Computed values

Q: What does harmonic transition-state theory on r2SCAN+rVV10//rev-vdW-DF2 give for the reaction SiHBr3* → SiHBr2* + Br* on Si-terminated hexagonal MoSi2(10-11) (remark: the same calculation in rev-vdW-DF2 missed its lab check on barriers; the surface itself rearranges; the saddle is mainly another motion than the bond's breaking; further bonds break past the saddle)?
A: The log10 of the backward rate constant in s⁻¹ (300 °C, per site at unit coverages) is -1.0.